Computed values

| Crystal | Space group | Case | Functional | Remark | Formation energy E_f [eV] |
|---|---|---|---|---|---|
| Ru3Te8 | R-3 | neutral ruthenium vacancy (V_Ru), supercell of 33 atoms, under ruthenium-rich conditions | SevenNet-0 (machine-learned potential) | - | 1.01 |
| Ge3Nb5 | P6_3/mcm | neutral niobium vacancy (V_Nb) (8-fold site), supercell of 32 atoms, under germanium-rich conditions | r2SCAN-L | doubtful: it includes the strain energy of another functional's geometry | 0.51 |
| Pt3Se8Ti | P-3m1 | neutral fluorine in an interstitial position (F_i), 36 atoms per supercell, pure elements as reference | vdW-DF3-opt2 | doubtful: it includes the strain energy of another functional's geometry | -2.00 |
| SeTeZn2 | P3m1 | neutral antisite tellurium on the zinc sublattice (Te_Zn) (next to 3 Se and 1 Te), 36 atoms per supercell, pure elements as reference | PET-OMat-S (machine-learned potential) | - | 2.83 |
| Na2TlSbI6 | R3 | neutral I vacancy (site 2 of 2), 30-atom cell, from the pure elements | HSE06 | doubtful: it includes the strain energy of another functional's geometry | 1.72 |
| HfZrTi4N6 | P3m1 | neutral N vacancy (site 2 of 6), 48-atom cell, from the pure elements | PBEsol | - | 3.07 |
| Ga7As3Sb4 | Cm | neutral Sb-on-Ga antisite (site 4 of 7), 42-atom cell, from the pure elements | PBEsol | - | 1.60 |
| LaCuAuGe2 | I-4m2 | neutral Cu vacancy, 25-atom cell, from the pure elements | PET-OMAD-S (machine-learned potential) | - | 0.37 |
| La2AsTe | P4/mmm | neutral As-on-Te antisite, 32-atom cell, from the pure elements | PBEsol | - | -0.27 |
| Al6Ga2Sr | P4/mmm | neutral gallium vacancy (V_Ga), 36 atoms per supercell, pure elements as reference | rMS-RPBEl | doubtful: it includes the strain energy of another functional's geometry | 0.72 |
| As2CuO2Y2Zn | P-4m2 | neutral zinc vacancy (V_Zn), 32 atoms per supercell, pure elements as reference | PBEsol | - | 1.70 |
| Al4NP3 | Amm2 | neutral aluminum vacancy (V_Al) (next to 4 P), 32 atoms per supercell, pure elements as reference | HSE06 | doubtful: it includes the strain energy of another functional's geometry | 4.71 |